crystal	symmetry	case	method	remark	result	experimental value
MnCd	Pm-3m	-	DFT (PBE)	not the ground state	total magnetic moment per atom 1.86 μB/atom	-
tetragonal tungsten disilicide	I4/mmm, #139	-	DFT (PBE)	-	bulk modulus B 219 GPa	bulk modulus 222 GPa
yttrium oxytelluride	I4/mmm, #139	-	DFT (PBE)	-	atomic volume 19.4 A^3/atom	-
Li₂ZnCdP₂	P4̄m2, #115	+1% [100] uniaxial strain	DFT (PBE)	-	c-axis length 5.933 angstrom; D_calc 3.990 g/cc; nearest-neighbor distance averaged over all atoms 2.551 angstrom; min. Zn–1NN distance 2.508 angstrom; largest Zn–ligand distance in the first coordination shell 2.527 angstrom; strain averaged over the two transverse directions -0.197 %	-